At the TASK level, an O vacancy with added H near the interface of orthorhombic Hf0.5Zr0.5O2(100) on amorphous SiO2 (1.9 Å into the amorphous SiO2 from interface 1) (remark: one site in one model; the passivant doesn't stay bonded at the defect; a nearby site is lower; a lower state of another sort isn't counted; the same calculation in HSE06 missed its lab check) shows a Fermi energy, from the orthorhombic Hf<sub>0.5</sub>Zr<sub>0.5</sub>O<sub>2</sub> VBM, at which charge states +3 and +1 are equally stable of 1.23 eV.

According to HSE06, an O vacancy with 2 N in place of 2 O beside it near the interface of orthorhombic Hf0.5Zr0.5O2(100) on amorphous Al2O3 (0.7 Å deep in a-Al<sub>2</sub>O<sub>3</sub>, measured from interface 1) (remark: one site in one model; a metastable level; this method missed its lab check) has a Fermi energy, from the orthorhombic Hf<sub>0.5</sub>Zr<sub>0.5</sub>O<sub>2</sub> VBM, at which charge states +2 and +1 are equally stable of 2.77 eV and a Fermi energy, from the orthorhombic Hf<sub>0.5</sub>Zr<sub>0.5</sub>O<sub>2</sub> VBM, at which charge states +1 and 0 are equally stable of 2.30 eV.